{"formula": "Cs4RbNaSb2", "sg": "P-6m2", "xc": "r2SCAN+rVV10", "electron effective mass [mₑ]": 0.20}
{"formula": "monoclinic DyBr₃", "sg": "C2/m", "xc": "r2SCAN+rVV10", "electron effective mass [mₑ]": 1.00}
{"formula": "monoclinic CsAgBaCl₄", "sg": "P2₁/m", "xc": "r2SCAN+rVV10", "electron effective mass [mₑ]": 0.49}
{"formula": "CsYW2O8", "sg": "P-3m1", "xc": "r2SCAN", "electron effective mass [mₑ]": 1.40}
{"formula": "Ba2WMoO8", "sg": "I-4", "xc": "r2SCAN", "electron effective mass [mₑ]": 4.60}
{"formula": "orthorhombic Ca₅Ga₂As₆", "sg": "Pbam", "xc": "r2SCAN", "electron effective mass [mₑ]": 0.32}
{"formula": "Fr2AgSbI6", "sg": "Fm-3m", "xc": "r2SCAN+rVV10", "electron effective mass [mₑ]": 0.21}
{"formula": "orthorhombic Ra₂Al₂O₅", "sg": "Ima2", "xc": "r2SCAN", "electron effective mass [mₑ]": 0.37}
{"formula": "rhombohedral Y₆SeO₁₂", "sg": "R3̄", "xc": "r2SCAN", "electron effective mass [mₑ]": 1.10}
{"formula": "triclinic AuSc₃O₆", "sg": "P1̄", "xc": "r2SCAN", "electron effective mass [mₑ]": 2.00}
{"formula": "CeSnAsN", "sg": "R-3m", "xc": "r2SCAN+rVV10", "electron effective mass [mₑ]": 18.00}
{"formula": "tetragonal La₅AgSe₈", "sg": "I4̄", "xc": "r2SCAN+rVV10", "electron effective mass [mₑ]": 0.83}
{"formula": "TiOF", "sg": "P2/m", "xc": "r2SCAN+U", "electron effective mass [mₑ]": 0.99}
{"formula": "Li2ScPuTe4", "sg": "P2/m", "xc": "r2SCAN+rVV10", "electron effective mass [mₑ]": 7.50}
{"formula": "triclinic C₁₉H₁₅OP", "sg": "P1̄", "xc": "r2SCAN+rVV10", "electron effective mass [mₑ]": 10.00}
{"formula": "Rb6AmO6", "sg": "R-3", "xc": "r2SCAN", "electron effective mass [mₑ]": 25.00}
{"formula": "CdIn2Se4", "sg": "P-42m", "xc": "r2SCAN+rVV10", "electron effective mass [mₑ]": 0.16, "experimental value": "electron mass = 0.15 m_e (α, 300 K, thermoelectric power)"}
{"formula": "tetragonal Cs₁₀O₃Br₄", "sg": "I4/mmm", "xc": "r2SCAN+rVV10", "electron effective mass [mₑ]": 0.43}
{"formula": "monoclinic Al₂PuCmO₆", "sg": "Cm", "xc": "r2SCAN", "electron effective mass [mₑ]": 6.60}
{"formula": "hexagonal K₂TiF₆", "sg": "P6₃mc", "xc": "r2SCAN", "electron effective mass [mₑ]": 50.00}
{"formula": "orthorhombic AgSbSCl₂", "sg": "Cmcm", "xc": "r2SCAN+rVV10", "electron effective mass [mₑ]": 0.37}
{"formula": "tetragonal Au₂GaAlSe₄", "sg": "I4̄", "xc": "r2SCAN+rVV10", "electron effective mass [mₑ]": 0.06}
{"formula": "monoclinic Rb₂KRuO₄", "sg": "C2", "xc": "r2SCAN", "electron effective mass [mₑ]": 9.20}
{"formula": "orthorhombic GaPoBr", "sg": "Pnnm", "xc": "r2SCAN+rVV10", "electron effective mass [mₑ]": 0.20}